First-principles data

At the r2SCAN level, the (11-20) surface of HgGaSbTe (R3m) (11.1 Å film) shows an electron affinity of 4.08 eV.